Computed values

Formula & Symmetry & System & Method & Remark & Result \\
\hline
SrReTeO$_6$ & P312 & - & r²SCAN & without LO-TO splitting & top optical phonon 708 cm-1 \\
CoCuAuNi2 & P4mm & -1.6% biaxial strain in the (001) plane & HSE06 & doubtful: the cell isn't fully relaxed & density of states within about 0.2 eV of the Fermi level 0.356 states/eV per atom; spin polarisation near the Fermi level -36.57 %; largest spin moment on one atom 2.325 μB; energy relative to the unstrained cell 5.244 meV/atom; mean in-plane stress, positive in tension -2.793 GPa \\
Pt$_5$CuSi & P4/mmm & - & HSE06 & - & energy of formation -0.4 eV/atom \\
Ag$_2$CaI$_4$ & C2/m & - & PBEsol & - & bulk modulus 15 GPa \\